According to DFT (r2SCAN), Gd2CI in P63/mmc, no. 194 has a Gd spin moment magnitude (with SOC) of 7.03 μ_B, a C spin moment magnitude (with SOC) of 0.23 μ_B and a net spin magnetic moment including spin–orbit interaction of 14.75 μB per formula unit.
At the DFT (r2SCAN) level, Ni7AlSi2 (nickel aluminum silicide) in I4/mmm, no. 139 shows a minimum Ni–Si interatomic distance of 2.24 Å, a minimum Ni–Al interatomic distance of 2.49 Å and a shortest Ni–Ni bond length of 2.49 Å.
At the r²SCAN+rVV10 level, SrCaIrAl intermetallic in R3m, no. 160 shows an interband imaginary permittivity ε″ at 3 eV of 6.5 and an interband imaginary permittivity ε″ at 5 eV of 2.9.
According to r²SCAN+rVV10, BiFeO (bismuth iron oxide) in P2/c, no. 13 has a n(O 2p) per atom summed over filled states of 5.2 and an O 2p-band center vs. EF (occupied states) of -5.47 eV.
According to DFT (r2SCAN), TiPd6Au2 in Fmmm has an interband imaginary permittivity ε″ at 3 eV of 15 and an interband imaginary permittivity ε″ at 5 eV of 5.0.
At the DFT (r2SCAN) level, CaGa intermetallic in Cmcm, no. 63 (remark: metallic, and in good metals electrons carry most of the heat) shows a Wiedemann–Franz electronic thermal conductivity at room temperature of 17 W/m-K, a Pugh ratio (K/G) of 1.41, a speed of longitudinal sound waves of 4.61 km/s, a shear wave velocity of 2.78 km/s, an average sound speed v_avg of 3.07 km/s, a Debye temperature of 310 K and a minimum lattice thermal conductivity of 0.65 W/m-K.
According to r²SCAN+rVV10, Sr2ZnBiSb (strontium zinc bismuth antimonide) in P21/m, no. 11 has a volume-normalized absorption cross section of a small nanosphere in water (400–700 nm) of 9.2 μm²/μm³ and a volume-normalized absorption cross section of a small nanosphere in water (700–1350 nm) of 2.1 μm²/μm³.
According to r²SCAN+U+rVV10, Cs3CrBr6 (cesium chromium bromide) in P21/c, no. 14 has a net magnetization of 0.0 Bohr magnetons per atom.
At the r²SCAN+rVV10 level, SrZn3Sb3 in R-3 shows an interband imaginary permittivity ε″ at 3 eV of 14 and an interband imaginary permittivity ε″ at 5 eV of 12.
At the DFT (r2SCAN) level, V6ZnAl5 in Immm shows a B0 of 117 GPa.
At the DFT (r2SCAN) level, V12Au3Si in Pmmm shows a shortest V–V bond length of 2.28 Å, a minimum V–Si interatomic distance of 2.59 Å and a minimum V–Au interatomic distance of 2.69 Å.
According to DFT (r2SCAN), Sc5Ni2Ag in I4/mcm has a n(Sc 3d) per atom summed over filled states of 1.9, a Sc 3d-band center vs. EF (occupied states) of -1.58 eV, a n(Ni 3d) per atom summed over filled states of 8.9, a Ni 3d-band center vs. EF (occupied states) of -2.30 eV, a n(Ag 4d) per atom summed over filled states of 9.7 and an Ag 4d-band center vs. EF (occupied states) of -5.44 eV.